DFT results

RPBE//r2SCAN+rVV10 run on SiO2(101) (α-cristobalite, 4.9 single silanols/nm²), reaction O-H* + AlMe2Cl → O-AlMe2* + HCl (first ligand exchange), 1.63 nm² supercell (remark: not checked against measurements) finished: adsorption energy before reaction (negative if bound) = -0.51 eV, reaction energy (from the separated reactants to the separated products) = -0.10 eV, reaction energy (from the separated reactants to the adsorbed products, before desorption) = -0.16 eV, desorption energy of the gaseous product = 0.05 eV